{"compound": "orthorhombic MnFeP", "space_group": "Pnma, orthorhombic", "method": "r2SCAN", "remark": "not an altermagnet", "current spin polarization along the optimal direction [%]": 0.00, "maximum altermagnetic spin splitting [eV]": 0.00, "mean altermagnetic spin-splitting energy ⟨ΔE⟩ [eV]": 0.000}
{"compound": "LuCo intermetallic", "space_group": "Pm-3m, cubic", "method": "r2SCAN", "net magnetic moment μ [μB/atom]": 0.0}
{"compound": "zirconium tantalum oxide ZrTa2O7", "space_group": "R-3m, rhombohedral", "method": "r2SCAN+rVV10", "crystal density [g/cm3]": 8.86, "formation energy ΔEcp relative to the most competing phases [meV/atom]": 166, "cohesion energy [eV/atom]": 7.43}
{"compound": "aluminum vanadium oxide Al2VO4", "space_group": "P4122, tetragonal", "method": "the RPA on the spins' coupling (on r2SCAN+U's orbitals)", "energy of antiparallel relative to parallel spins in the random phase approximation [meV per magnetic atom]": -241}